Simulation summary

compound	symmetry	theory	result
Ga2CuSc2	No. 12	DFT-r2SCAN	elastic tensor component C44 63.0 GPa; elastic tensor component C55 58.7 GPa; elastic tensor component C66 60.3 GPa; elastic tensor component C15 1.5 GPa; elastic tensor component C25 4.1 GPa; elastic tensor component C35 5.7 GPa
Nb2Se2S	No. 11	DFT-r2SCAN	elastic tensor component C44 60.2 GPa; elastic tensor component C55 50.9 GPa; elastic tensor component C66 40.5 GPa; elastic tensor component C15 9.5 GPa; elastic tensor component C25 7.4 GPa; elastic tensor component C35 23.5 GPa
Sr2Ti6O11N2	Cm	DFT-r2SCAN	elastic tensor component C44 80.4 GPa; elastic tensor component C55 49.2 GPa; elastic tensor component C66 59.9 GPa; elastic tensor component C15 4.5 GPa; elastic tensor component C25 5.1 GPa; elastic tensor component C35 20.7 GPa
Ti5Ga	P-62m	DFT-r2SCAN	elastic tensor component C11 207 GPa; elastic tensor component C12 74.7 GPa; elastic tensor component C13 79.3 GPa; elastic tensor component C33 218 GPa; elastic tensor component C44 67.7 GPa
La2Ti2O7	Cmc21	DFT-r2SCAN	elastic tensor component C44 46.2 GPa; elastic tensor component C55 120 GPa; elastic tensor component C66 75.5 GPa
SnPd5	No. 12	DFT-r2SCAN	elastic tensor component C46 -9.5 GPa
GaPdNd	No. 62	DFT-r2SCAN	elastic tensor component C44 35.9 GPa; elastic tensor component C55 13.7 GPa; elastic tensor component C66 18.0 GPa
TiK2F5	No. 62	r2SCAN+U	elastic tensor component C44 13.5 GPa; elastic tensor component C55 20.3 GPa; elastic tensor component C66 16.5 GPa
Pd9Ti2Y	No. 123	DFT-r2SCAN	elastic tensor component C11 256 GPa; elastic tensor component C12 131 GPa; elastic tensor component C13 132 GPa; elastic tensor component C33 253 GPa; elastic tensor component C44 96.8 GPa; elastic tensor component C66 101 GPa
manganese antimonate	No. 150	r2SCAN+U	elastic tensor component C11 288 GPa; elastic tensor component C12 122 GPa; elastic tensor component C13 111 GPa; elastic tensor component C33 197 GPa; elastic tensor component C44 67.3 GPa; elastic tensor component C14 1.4 GPa
C4H11GaN2S2	P21/c	r2SCAN+rVV10	elastic tensor component C46 -0.1 GPa
C8H8Br4	No. 14	r2SCAN+rVV10	elastic tensor component C46 -1.2 GPa